Computed values

* the reaction O2* → 2 O* on Rh(211) precovered with 7.5 O per nm², 1.07 nm² cell: r²SCAN+rVV10//rev-vdW-DF2 (remark: the same calculation in rev-vdW-DF2 missed its lab check on clean surfaces' barriers; an adsorbed state may be short-lived; the layer rearranges into a higher form than its reference, and a lower one may exist; no saddle, as the path falls straight to the products; the slab's lower magnetic state isn't used; the top lies below the separated reactants or products) energy of the proposed path's top above the adsorbed reactant -0.02 eV
* monoclinic HfO2 [P21/c], Zr on Hf's site next to interstitial Cu, charge +2, spin 1/2, about C1 symmetry, nucleus: O with 1 Cu at 1.91 Å, 2 Hf at 2.15 to 2.18 Å and 1 Zr at 2.23 Å, 1.91 Å from the atom with the most spin: r²SCAN on HSE06 geometries (remark: in a test radical the isotropic part was over 25% off the all-electron value) isotropic ¹⁷O hyperfine coupling a -43.4 MHz, axial ¹⁷O hyperfine coupling b (A∥ = a + 2b) -18.3 MHz
* α-cristobalite SiO2(101) with 4.9 single silanols per nm² after addition of 0.6 HCl per nm², recoil ejection of SiCl from the surface, 41.5 eV center-of-mass recoil of SiCl along the outward normal, with its Si atom 3.51 Å below the highest atom and 3 Si-O bonds to the substrate, cell area 1.63 nm², T = 0 K, one trajectory: r²SCAN molecular dynamics magnetic moment within the SiCl's atomic spheres (at 4.82 fs) 0.00 μB, magnetic moment within the SiCl's atomic spheres (at 9.72 fs) 0.00 μB, magnetic moment within the SiCl's atomic spheres (at 14.73 fs) 0.25 μB, magnetic moment within the SiCl's atomic spheres (at 20.75 fs) 0.29 μB, magnetic moment within the SiCl's atomic spheres (at 26.05 fs) 0.05 μB, magnetic moment within the SiCl's atomic spheres (at 32.43 fs) 0.00 μB
* an extra Au atom in organosilicate glass (SiCOH) with one methyl group to each Si, charge +2, Fermi level at mid-gap, mean over cells' lowest sites: DFT (r2SCAN) (remark: not checked against measurements; the glass is a bond-switching model) solution energy (against bulk Au) 7.07 eV, solution energy (against a free Au atom) 3.64 eV
* bare Al(111), surface Al atom (bonded to 8 Al, and to Co of the adsorbate; 0.1 Å below the adsorbate-free surface's top heavy atom; one of 2 alike) beside the adsorbed product of the step Co(C5H5)(CO)* → Co(C5H5)* + CO* (earlier: CoCp(CO)2 dissociates at its bond to CO), coverage 0.91 per nm²: RPBE ΔSCF on r²SCAN+rVV10 geometries (remark: its lab check passed, but had no case like this; the product may have lower forms) core-level Al 2p3/2 binding energy (from the Fermi level, calibrated to one measured line) 72.35 eV, core-level Al 2p3/2 binding-energy shift (relative to the substrate's own line) -0.30 eV
* reaction CuCl* → Cu* + Cl* on Al-terminated θ-CuAl2(001) precovered with 19.2 H per nm², in-plane cell area 1.46 nm²: r²SCAN+rVV10//rev-vdW-DF2 (remark: the same calculation in rev-vdW-DF2 missed its lab check on clean surfaces' barriers; the barrier may be too high, as the path starts above the reactants' lowest state; the saddle has no imaginary mode on a rigid slab; the surface itself rearranges; the layer rearranges into a higher form than its reference, and a lower one may exist; the saddle is mainly another motion than the bond's breaking) activation barrier from the adsorbed reactant 0.85 eV, energy of the transition state relative to the gas-phase reactant -3.53 eV
* amorphous In-Zn oxide (In:Zn = 5:1), In atom (bonded to 5 O at 2.11 to 2.20 Å), defect-free, quenched sample 3: DFT (r2SCAN) (remark: such values missed their lab check, which had only other elements; a learned potential made the glass) quadrupole coupling C_Q of ¹¹⁵In 144 MHz, field-gradient asymmetry η 0.81
* Cl-doped anatase TiO2 (I41/amd) with 3.12% of the O sites substituted (1.8×10²¹ cm⁻³), neutral-dopant supercell, cell held at the pristine r2SCAN lattice, mirror-only site symmetry, spin-orbit coupling omitted: LAK on r²SCAN geometries (remark: not checked against measurements) Fermi level above the conduction band edge (undoped host with as many electrons in rigid bands) 0.437 eV, density of states at the Fermi level (undoped host with as many electrons in rigid bands) 8.8e+21 per eV per cm³
* bare Co(0001), ordered monolayer of the carboxylic acid C13H10O2 (R-COOH → RCOO* + ½ H2, R = biphenyl-4-yl), 3.81 molecules per nm², 2 per cell: BEEF-vdW on rev-vdW-DF2 geometries (remark: not checked against measurements; uncertain by about 0.2 μB) change in the ferromagnetic slab's spin moment on coating 0.0 μB per molecule
* β-Ga2O3 [C2/m, #12], Li interstitial adjacent to Fe substituting for Ga, charge +1, spin 5/2, on the Ga site with 6 O at a mean 2.00 Å, about C1 symmetry, nucleus: Li with 4 O at 1.74 to 2.23 Å and 3 Ga at 2.31 to 2.60 Å, part of the defect, 3.68 Å from the atom with the most spin: hybrid DFT (HSE06) isotropic ⁷Li hyperfine coupling a 0.89 MHz, axial ⁷Li hyperfine coupling b (A∥ = a + 2b) 0.67 MHz, quadrupole coupling eQVzz/h of ⁷Li -0.42 MHz, field-gradient asymmetry η 0.10, net spin on the atom (in its Voronoi cell) 0.006 electrons, net p spin on the atom (in its PAW sphere) 0.001 electrons
* YAG (Y3Al5O12), Sr substituting for Y: DFT (r2SCAN) distance from the Sr atom to its nearest neighbour, O (charge 0) 2.39 Å, displacement of the Sr atom from the lattice site (charge 0) 0.03 Å
* gas-phase dissociative ionization e⁻ + Hnacnac → CH3NHC(CH2)CHC(CH3)NCH3⁺ (rearranged) + H + 2 e⁻, parent molecule: N,N'-dimethyl-2,4-pentanediimine (enamine): CCSD(T)//ωB97X-D3(BJ) thermochemical threshold energy at 0 K 10.40 eV